Crystal; Space group; System; Functional; Remark; Isotropic ¹⁷⁷Hf hyperfine coupling a [MHz]; Axial ¹⁷⁷Hf hyperfine coupling b (A∥ = a + 2b) [MHz]
monoclinic HfO2; P21/c; Ca substituting for Hf paired with N substituting for O, charge 0, spin 1/2, on the O site with 3 Hf at a mean 2.08 Å, about C1 symmetry, nucleus: Hf with 7 O at 2.07 to 2.24 Å and 1 N at 2.28 Å, 2.28 Å from the atom with the most spin; hybrid DFT (HSE06); the isotropic part lacks core polarization; -9.36; -0.37